First-principles data

At the GGA-PBEsol level, an isolated sheet of B2NSb (under an in-plane biaxial strain of +0.75%) shows an energy difference ΔE with respect to the unstrained lattice of 1.098 meV/atom and a mean in-plane stress (σxx + σyy)/2 (negative in compression) of 0.756 N/m.
According to DFT-LDA, Ba2SrMoO6 (Fm-3m) has a mean atomic volume of 15.2 Å^3/atom.
At the GGA-PBEsol level, PbMg2ZnTe4 (Pmm2) shows a mean atomic volume of 34.4 Å^3/atom.
At the GGA-PBEsol level, Cu2ZnZrSSe3 (P1) shows a mean atomic volume of 21.7 Å^3/atom.
According to revPBE0, SrB6 (Pm-3m) has a mean atomic volume of 10.6 Å^3/atom.
At the SevenNet-0 (machine-learned potential) level, Cr4AuGeC2 (P-6m2) shows a mean atomic volume of 11.3 Å^3/atom.
According to GGA-PBEsol, Ta6GeSb (Pm-3) has a mean density of states in a window of roughly ±0.2 eV centred on EF of 0.898 states/eV per atom, a shear modulus (VRH average) of 74.87 GPa, an E_VRH of 200.0 GPa, a C11 of 356.4 GPa, a C12 of 126.4 GPa and a C44 of 55.80 GPa.
At the GGA-PBE level, Nb6Cr8Co8Ge7 (Fm-3m) shows a lattice constant a of 11.54 Å.
At the vdW-DF3-opt1 level, AuCu2Li (I-4m2) (+0.8% isotropic strain within the (110) plane) shows a mean density of states in a window of roughly ±0.2 eV centred on EF of 0.259 states/eV per atom, an average vF of 9.858 10⁵ m/s, an energy difference ΔE with respect to the unstrained lattice of 0.602 meV/atom and a mean biaxial stress (tension positive) of 1.622 GPa.
According to PET-OMat-S (machine-learned potential), Mn2Zn5Ga (Pbam) has a min. optical phonon freq. at Γ (imag. as negative) of 62.21 1/cm.
According to r²SCAN, Nb5Mn4Rh (P4/mmm) has a mean atomic volume of 14.6 Å^3/atom.
According to rMS-RPBEl, Hf2Nb3MoC4 (P3m1) (on the lattice of Ti2Nb3MoC4) has a calculated band-gap energy of 0.00 eV.
According to HLE17, CuTa2O6 (Cmmm) has a magnetic moment of 0.11 μB per atom.
According to r²SCAN+rVV10, NiAlCl6 (C2/m) (+4.5% isotropic strain within the (100) plane) has a lattice constant a of 11.49 Å, a unit-cell parameter b of 10.74 Å, a c of 6.040 Å, a calculated density of 2.730 g/cm^3, an avg. NN distance rNN of 2.284 Å and a shortest Ni–neighbor distance in the first coordination shell of 2.238 Å.
At the TASK level, Al5Ga2P6As (R3m) shows a calculated minimum direct band gap of 2.785 eV.
At the HSE level, monoclinic Y2O3 (C2/m) shows a calculated minimum direct band gap of 5.835 eV and a median of the optical transition energies of 10.60 eV. Experimentally, Y2O3 (cubic, Ia-3) has a band gap of 5.6 eV.